First-principles data

LaGa2Al2 in I4/mmm by r2SCAN meta-GGA -> mean onsite force constant of the lanthanum atoms 83 N/m, mean onsite force constant of the gallium atoms 107 N/m, mean onsite force constant of the aluminum atoms 87 N/m
Zn2OSe in I-42d by r2SCAN meta-GGA -> mean onsite force constant of the zinc atoms 124 N/m, mean onsite force constant of the oxygen atoms 168 N/m, mean onsite force constant of the selenium atoms 154 N/m
MgNiSnO4 in Imma by r2SCAN+U -> mean onsite force constant of the magnesium atoms 179 N/m, mean onsite force constant of the nickel atoms 209 N/m, mean onsite force constant of the tin atoms 450 N/m, mean onsite force constant of the oxygen atoms 213 N/m
Ca5(PO4)3Br in P63/m by r2SCAN meta-GGA -> mean onsite force constant of the calcium atoms 118 N/m, mean onsite force constant of the phosphorus atoms 1015 N/m, mean onsite force constant of the oxygen atoms 324 N/m, mean onsite force constant of the bromine atoms 75 N/m
Ca4TiN4 in P-1 by r2SCAN meta-GGA -> mean onsite force constant of the calcium atoms 129 N/m, mean onsite force constant of the titanium atoms 431 N/m, mean onsite force constant of the nitrogen atoms 167 N/m
In3AlN4 in Cm by r2SCAN meta-GGA -> mean onsite force constant of the indium atoms 256 N/m, mean onsite force constant of the aluminum atoms 254 N/m, mean onsite force constant of the nitrogen atoms 246 N/m
Rb2RhF6 in P-3m1 by r2SCAN meta-GGA -> mean onsite force constant of the rubidium atoms 36 N/m, mean onsite force constant of the rhodium atoms 757 N/m, mean onsite force constant of the fluorine atoms 115 N/m
LaHfTaO6 in P-31c by r2SCAN meta-GGA -> mean onsite force constant of the lanthanum atoms 138 N/m, mean onsite force constant of the hafnium atoms 388 N/m, mean onsite force constant of the tantalum atoms 493 N/m, mean onsite force constant of the oxygen atoms 206 N/m